Computed values

| Crystal | Functional | Remark | ΔrH(298 K) [kJ/mol] |
|---|---|---|---|
| VOCl3 + N2H4 → V(NH2NH)(OH)Cl3 (addition, gas phase) | r²SCAN-D4//ωB97X-D3(BJ) | not checked against measurements | 20.7 |